DFT results

| Formula | Space group | Method | Result |
|---|---|---|---|
| MgHfV₂O₆ | #1 | r²SCAN+U | first-order pressure coefficient of the electronic gap -6.1 meV/GPa; computed slope of Eg versus the natural logarithm of volume 1.17 eV; computed volume deformation potential of the minimum direct band gap 1.44 eV; normalized volume derivative of the magnetic moment, (V/M)(dM/dV) 0.23; modulus of hydrostatic compression 190 GPa |
| MgZrAgSn | #47 | DFT-r2SCAN | first-neighbor distance r(Mg–Ag) 2.97 Å; first-neighbor distance r(Zr–Sn) 2.97 Å |
| CuCo₄GaSe₈ | #216 | DFT-r2SCAN | E_form -0.4 eV/atom |
| BaSrSi₄O₄N₄ | #1 | r²SCAN shifted to the HSE06 gap | threshold energy for direct absorption of 1 per micrometer 6.32 eV; computed optical absorption onset relative to Eg 0.54 eV; threshold energy for direct absorption of 10 per micrometer 7.08 eV; coefficient of direct absorption for 589 nm light 0.00 per μm; ideal solar cell efficiency η (thickness L = 0.5 μm, direct absorption) 0.0 % |